r2SCAN gives a (013) slab of Ta3Mo5 [#71] (Ta-terminated, with Ta and Mo beneath) a work function of 3.78 eV.